Calculated properties

Within optB86b-vdW, Na2Hf2O5 (sodium hafnium oxide) (space group C2/m, No. 12) is found to have a calculated band gap of 3.5 eV.
Sc3RuAg2 (space group P4/mmm) was studied in r²SCAN, where its formation energy equals -0.5 eV per atom.
Within MACE-MPA-0 (machine-learned potential), TiAl4 (space group I4/m) is found to have a formation energy of -0.3 eV per atom.
Within LDA, CsSnSb (cesium tin antimonide) (space group R3m, No. 160) is found to have a volume of 39 Å³ per atom.
the Ca-Zn-Ga-Al compound CaZnGa2Al (space group I-4m2, No. 119) (+3% biaxial strain in the (001) plane) was studied in HISS (remark: without LO-TO splitting), where its highest zone-center phonon equals 267 cm⁻¹.
BaSnF6 (space group R-3m) was studied in PBEsol, where its lowest optical phonon at the zone centre (negative if imaginary) equals -42.32 cm⁻¹, its mean electronic relative permittivity equals 2.433, its long-wavelength refractive index (mean over directions) equals 1.560 and its birefringence (extraordinary less ordinary index) equals 0.035.
Within r2SCAN+D3(BJ), Bi4SSe2 (space group R-3m, No. 166) is found to have a formation energy of -0.3 eV per atom.
Within r²SCAN, NbNiGe (niobium nickel germanide) (space group F-43m, No. 216) (remark: doubtful) is found to have an electrons' mean free path at 300 K of 1.128 nm.
MgZn5S4Se2 (space group P3m1) was studied in r²SCAN, where its lowest optical phonon at the zone centre (negative if imaginary) equals 33.56 cm⁻¹, its mean lattice thermal conductivity at 300 K equals 13.05 W/(m K), its lattice thermal conductivity across the c axis at 300 K equals 15.01 W/(m K) and its mean lattice thermal conductivity at 300 K with a single isotope of each element equals 13.67 W/(m K).
RbAg2AuS2 (rubidium silver gold sulfide) (space group C2/m, No. 12) was studied in r2SCAN+rVV10, where its hole mass (harmonic mean over directions) equals 0.505 m_e.
the Ag-La-Y compound AgLa2Y (space group I-4m2, No. 119) (on the lattice of MgLa2Y) was studied in r2SCAN+SOC, where its mean Fermi velocity equals 2.326 10⁵ m/s.
Within GLLB-SC, BaSrTe2 (barium strontium telluride) (space group P4/mmm, No. 123) (+1% uniaxial strain along [001]) is found to have a calculated band gap of 3.4 eV.
Within PBEsol, Bi3SbO2Te4 (space group Cm) (remark: without LO-TO splitting) is found to have a highest zone-center phonon of 505 cm⁻¹.
Within HSE06, Al2In2PSb3 (space group P3m1, No. 156) (on the lattice of In2Al2PAs3) is found to have a density of states within about 0.2 eV of the Fermi level of 0.050 states/eV per atom.
Within optPBE-vdW, the Nb-Al compound NbAl (space group P213, No. 198) (on the lattice of NbSn) is found to have a density of states within about 0.2 eV of the Fermi level of 1.080 states/eV per atom.
Within HSE06, V2SiGe (space group P21) is found to have a bulk modulus of 185 GPa.
GaAl3Sb4 (gallium aluminum antimonide) (space group P-43m, No. 215) was studied in r²SCAN, where its density equals 4.501 g/cm³, its mean distance to the nearest neighbour equals 2.670 Å, its lattice constant a equals 6.173 Å and its mean distance from the Sb site to its 4 nearest neighbours equals 2.673 Å.
Within r²SCAN, La2PdCuGe2 (space group P-6m2) (at 3 GPa) is found to have a calculated band gap of 0.0 eV.
zinc oxide (ZnO) (space group P63mc, No. 186) (-0.5% biaxial strain in the (11-20) plane) was studied in LDA, where its calculated band gap equals 0.9 eV. Experimentally, unstrained ZnO (phase not stated) has a band gap of 3.2 eV (probably optical gap).
Within PET-OMat-S (machine-learned potential), the Sr-Ca-Rh-Zn compound SrCaRh2Zn (space group Imm2, No. 44) is found to have a bulk modulus of 66 GPa.
Bi6WO12 (bismuth tungsten oxide) (space group R-3, No. 148) (+4.5% shear strain between [1-100] and [11-20]) was studied in r²SCAN (remark: without LO-TO splitting), where its highest zone-center phonon equals 814 cm⁻¹.
Within WC+SOC, Ba2PtSe (barium platinum selenide) (space group P4/mmm, No. 123) (remark: doubtful) is found to have a hole mass (harmonic mean over directions) of 0.378 m_e.
Within HSE06, yttrium scandate (YScO3) (space group Imma, No. 74) is found to have a calculated smallest direct gap of 5.221 eV.
GaAl2Bi3 (space group Pmn21) was studied in PET-OMat-S (machine-learned potential) (remark: without LO-TO splitting), where its highest zone-center phonon equals 287 cm⁻¹.
Pb6S3SeTe2 (space group C2/m, No. 12) (+3.6% shear strain between [010] and [100]) was studied in DD-RSH-CAM, where its calculated smallest direct gap equals 0.663 eV.
Within HSE06, the Au-Ag-Cu compound Au2AgCu (space group Cmmm, No. 65) is found to have a volume of 16 Å³ per atom.
Within PBEsol, HfV3N2 (hafnium vanadium nitride) (space group Amm2, No. 38) is found to have a volume of 12 Å³ per atom.
Within LDA, chalcopyrite CuSe2Tl (on the lattice of CuInSe2) is found to have a calculated band gap of 0.0 eV.
GaSc4InN6 (gallium scandium indium nitride) (space group P3m1, No. 156) was studied in PBEsol (remark: doubtful), where its mean electronic relative permittivity equals 10.80, its mean lattice thermal conductivity at 300 K equals 7.297 W/(m K), its lattice thermal conductivity across the c axis at 300 K equals 8.203 W/(m K), its lattice thermal conductivity along the c axis at 300 K equals 5.485 W/(m K), its mean lattice thermal conductivity at 300 K with a single isotope of each element equals 7.308 W/(m K) and its long-wavelength refractive index (mean over directions) equals 3.286.
Br2GaI (space group P-1, No. 2) was studied in BEEF-vdW, where its bulk modulus equals 6 GPa.
Within PBEsol, As2Ga4PSb (space group P-42m, No. 111) is found to have a volume of 23 Å³ per atom.
BaMg4Ga2Si (barium magnesium gallium silicide) (space group P4/mmm, No. 123) was studied in PBEsol, where its density of states within about 0.2 eV of the Fermi level equals 0.337 states/eV per atom, its shear modulus (Hill average) equals 33.80 GPa, its Young's modulus (Hill average) equals 81.53 GPa, its elastic constant C11 equals 84.45 GPa, its elastic constant C12 equals 29.05 GPa and its elastic constant C13 equals 25.25 GPa.